DFT results

Calculations on Mg4IrPdSi2 (P-6m2) with r2SCAN yield an average Bader charge of Mg of 1.56 e, an average Bader charge of Ir of -3.43 e, an average Bader charge of Pd of -2.38 e and an average Bader charge of Si of -0.20 e.
With r2SCAN, we obtain for Ca2CoNi3As4 (P-4m2) an average Bader charge of Ca of 1.41 e, an average Bader charge of Co of 0.12 e, an average Bader charge of Ni of -0.15 e and an average Bader charge of As of -0.62 e.